{"compound": "NbCoIrGa", "space_group": "I-4m2", "method": "DFT (r2SCAN)", "nearest neighbours (Co–Ga) [Å]": 2.67, "nearest neighbours (Nb–Co) [Å]": 2.67, "nearest neighbours (Nb–Ir) [Å]": 2.67}
{"compound": "ZnBiKSe3", "space_group": "P21/m", "method": "r²SCAN+rVV10", "nearest neighbours (Zn–Se) [Å]": 2.44, "nearest neighbours (Bi–Se) [Å]": 2.76, "nearest neighbours (K–Se) [Å]": 3.31}
{"compound": "UPb2K3Se6", "space_group": "C2/m", "method": "r²SCAN+rVV10", "electron mass (at 5° from [101]) [m_e]": 12, "electron mass (along b) [m_e]": 16, "electron mass (at 3° from [10−1]) [m_e]": 16}
{"compound": "HgCeBr6", "space_group": "P-31m", "method": "r²SCAN+rVV10 shifted to the HSE06 gap", "computed onset above band gap [eV]": 0.06, "onset of direct absorption at 10 per μm [eV]": 2.55, "direct absorption at 589 nm [per μm]": 0.00, "efficiency of an ideal solar cell 0.5 μm thick by direct absorption [%]": 13.9}
{"compound": "Li2CaCeBr8", "space_group": "P-1", "method": "r²SCAN+rVV10", "electrons per atom (filled shells, Ce 5d)": 2.0, "electrons per atom (filled shells, Ce 4f)": 1.0, "band centre from the valence band top (filled shells, Ce 4f) [eV]": -0.88, "electrons per atom (filled shells, Br 4p)": 5.5, "band centre from the valence band top (filled shells, Br 4p) [eV]": -1.26}
{"compound": "Ca2Y", "space_group": "P-3m1", "method": "DFT (r2SCAN)", "interband ε2 (3 eV)": 3.1, "interband ε2 (5 eV)": 2.4}
{"compound": "PaRbPo3", "space_group": "P63/mmc", "method": "r²SCAN+rVV10", "reflectance (450 nm) [%]": 28, "reflectance (550 nm) [%]": 28, "reflectance (633 nm) [%]": 33, "reflectance (650 nm) [%]": 35}
{"compound": "Rb4PoO4", "space_group": "P-1", "method": "DFT (r2SCAN)", "electron effective mass [electron masses]": 5.90}
{"compound": "Gd3ONTe2", "space_group": "Pnma", "method": "DFT (r2SCAN)", "electron mass (along b) [m_e]": 0.27, "electron mass (along a) [m_e]": 23}
{"compound": "SnAg4Ba2Ge3", "space_group": "P-4m2", "method": "DFT (r2SCAN)", "formation energy [eV per atom]": -0.31}
{"compound": "MnNbF6", "space_group": "P-1", "method": "r²SCAN+U", "electrons per atom (filled shells, Mn 3d)": 5.1, "band centre from the valence band top (filled shells, Mn 3d) [eV]": -3.92, "electrons per atom (filled shells, Nb 4d)": 2.5, "band centre from the valence band top (filled shells, Nb 4d) [eV]": -5.63, "electrons per atom (filled shells, F 2p)": 5.6, "band centre from the valence band top (filled shells, F 2p) [eV]": -6.76}
{"compound": "Zn12Tm", "space_group": "I4/mmm", "method": "DFT (r2SCAN)", "reflectance (450 nm) [%]": 72, "reflectance (550 nm) [%]": 66, "reflectance (633 nm) [%]": 61, "reflectance (650 nm) [%]": 60}
{"compound": "MnIr2", "space_group": "Pnma", "method": "DFT (r2SCAN)", "computed band gap [eV]": 0.00}
{"compound": "Sc2Sr3O6", "space_group": "I4/mmm", "method": "DFT (r2SCAN)", "electron density of states mass [m_e]": 2.4, "effective density of conduction states at 300 K [per cm³]": 9.5e+19, "distance to the next conduction band [eV]": 2.27, "hole mass [m_e]": 1.3, "hole density of states mass [m_e]": 2.4, "effective density of valence states at 300 K [per cm³]": 9.5e+19}
{"compound": "Zr3Mg3Sc", "space_group": "P63/m", "method": "DFT (r2SCAN)", "absorption of a small sphere in water (400 to 700 nm) [μm²/μm³]": 13, "absorption of a small sphere in water (700 to 1350 nm) [μm²/μm³]": 4.5}
{"compound": "SnZn3Sc4", "space_group": "R-3m", "method": "DFT (r2SCAN)", "interband ε2 (0.5 eV)": 29, "interband ε2 (0.75 eV)": 17, "interband ε2 (1 eV)": 17, "interband ε2 (1.25 eV)": 29, "interband ε2 (1.5 eV)": 30, "interband ε2 (2 eV)": 18}
{"compound": "Er5NiPb3", "space_group": "P63/mcm", "method": "DFT (r2SCAN)", "field gradient Vzz (Ni) [×10²¹ V/m²]": -2.28, "field gradient's asymmetry (Ni)": 0.00, "quadrupole coupling size (Ni) [MHz]": 8.93, "highest NQR line (Ni) [MHz]": 4.46, "field gradient Vzz (Pb) [×10²¹ V/m²]": 29.3, "field gradient's asymmetry (Pb)": 0.30}
{"compound": "PbCdRbCs", "space_group": "P21/m", "method": "r²SCAN + SOC", "valence spin splitting [meV]": 0.00, "valence spin splitting coefficient α [eV Å]": 0.00, "conduction spin splitting [meV]": 0.00, "conduction spin splitting coefficient α [eV Å]": 0.00}
{"compound": "CrCu4S4", "space_group": "I-42m", "method": "DFT (r2SCAN)", "elastic constant (C11) [GPa]": 123, "elastic constant (C12) [GPa]": 58.1, "elastic constant (C13) [GPa]": 67.7, "elastic constant (C33) [GPa]": 102, "elastic constant (C44) [GPa]": 34.6, "elastic constant (C66) [GPa]": 47.6}
{"compound": "SrFePtO6", "space_group": "P312", "method": "DFT (r2SCAN)", "mean Bader basin volume (Sr) [Å³]": 17.6, "mean Bader basin volume (Fe) [Å³]": 6.2, "mean Bader basin volume (Pt) [Å³]": 12.1, "mean Bader basin volume (O) [Å³]": 13.9}
{"compound": "NbSr3LiO6", "space_group": "R-3c", "method": "DFT (r2SCAN)", "bulk over shear modulus": 1.94, "longitudinal sound speed [km/s]": 5.90, "transverse sound speed [km/s]": 3.26, "mean sound speed [km/s]": 3.63, "Debye temperature [K]": 448, "minimum lattice thermal conductivity [W/(m K)]": 1.2}
{"compound": "La4Mg5Co2", "space_group": "P2/m", "method": "DFT (r2SCAN)", "states at the Fermi level per eV per atom of its element (La 5d)": 0.99, "states at the Fermi level per eV per atom of its element (La 4f)": 0.092, "states at the Fermi level per eV per atom of its element (Co 3d)": 0.62}
{"compound": "Sr2CoP2O8", "space_group": "P21/c", "method": "r²SCAN+U", "bulk over shear modulus": 2.36, "longitudinal sound speed [km/s]": 5.42, "transverse sound speed [km/s]": 2.82, "mean sound speed [km/s]": 3.16, "Debye temperature [K]": 395, "minimum lattice thermal conductivity [W/(m K)]": 1.1}
{"compound": "InAg2AsS4", "space_group": "P1", "method": "r²SCAN shifted to the HSE06 gap", "refractive index at long wavelengths": 2.97, "electronic permittivity": 8.81, "refractive index at 589 nm": 3.33, "birefringence at long wavelengths": 0.156, "birefringence at 589 nm": 0.389, "onset of direct absorption at 1 per μm [eV]": 1.65}
{"compound": "AlTc2Zr3", "space_group": "P4/mmm", "method": "DFT (r2SCAN)", "interband ε2 (0.5 eV)": 26, "interband ε2 (0.75 eV)": 24, "interband ε2 (1 eV)": 18, "interband ε2 (1.25 eV)": 18, "interband ε2 (1.5 eV)": 20, "interband ε2 (2 eV)": 27}
{"compound": "Sr3PbBr8", "space_group": "C222", "method": "r²SCAN+rVV10", "electron density of states mass [m_e]": 3.3, "effective density of conduction states at 300 K [per cm³]": 1.5e+20, "distance to the next conduction band [eV]": 0.22, "hole mass [m_e]": 2.2, "hole density of states mass [m_e]": 4.0, "effective density of valence states at 300 K [per cm³]": 2e+20}
{"compound": "InWTi2", "space_group": "P4/mmm", "method": "DFT (r2SCAN)", "mean Bader charge (Ti) [e]": 1.14, "mean Bader charge (W) [e]": -1.42, "mean Bader charge (In) [e]": -0.85}
{"compound": "AlCrTiC", "space_group": "P-3m1", "method": "DFT (r2SCAN)", "quadrupole coupling size (Cr) [MHz]": 3.01, "highest NQR line (Cr) [MHz]": 1.54, "field gradient Vzz (Al) [×10²¹ V/m²]": -3.84, "field gradient's asymmetry (Al)": 0.06, "quadrupole coupling size (Al) [MHz]": 13.6, "highest NQR line (Al) [MHz]": 4.08}
{"compound": "CaCu9Ge4", "space_group": "I4/mcm", "method": "DFT (r2SCAN)", "electrons per atom (filled shells, Cu 3d)": 9.7, "band centre from the Fermi level (filled shells, Cu 3d) [eV]": -3.54, "electrons per atom (filled shells, Ge 4s)": 1.6, "band centre from the Fermi level (filled shells, Ge 4s) [eV]": -9.29, "electrons per atom (filled shells, Ge 4p)": 3.5, "band centre from the Fermi level (filled shells, Ge 4p) [eV]": -4.01}
{"compound": "TiCe8S17", "space_group": "C2/m", "method": "DFT (r2SCAN)", "mean Bader charge (Ce) [e]": 1.97, "mean Bader charge (Ti) [e]": 1.89, "mean Bader charge (S) [e]": -1.04}
{"compound": "Ti5VC6", "space_group": "C2/m", "method": "DFT (r2SCAN)", "unscreened plasma energy of free electrons [eV]": 4.27, "least unscreened plasma energy over polarisations [eV]": 4.13, "lowest plasmon [eV]": 12.15, "sunlight absorbed by an opaque piece [%]": 50, "daylight through a 10 nm film [%]": 22, "width of hyperbolic range [eV]": 0.00}
{"compound": "CuYSrSe3", "space_group": "P21/m", "method": "r²SCAN+rVV10", "electron effective mass [electron masses]": 0.50}